Simulation summary

Q: What does the study of a defect (r2SCAN, against HSE06's band edges) give for a H interstitial defect in ZnSe?
A: The mid-gap defect formation energy in the most favourable chemical-potential limit is 2.05 eV.

Q: What does r2SCAN+rVV10 give for an Ag interstitial defect in ordered Cd0.6Zn0.4Te0.2Se0.8 (space group Imm2, orthorhombic)?
A: The ΔV_rel(Ag_i) is 16.4 Å^3 and the change in total cell magnetisation on addition of one silver atom is 0.00 Bohr magnetons.

Q: What does hybrid DFT (HSE06) give for rocksalt-derived Mg2NbN3 (space group C2/m, monoclinic)?
A: The calculated minimum direct band gap is 2.17 eV and the calculated band gap including spin-orbit coupling is 1.76 eV.

Task: estimate the r2SCAN+U result for NiSn(BO3)2 (space group P2/c, monoclinic).
Answer: incompressibility 175 GPa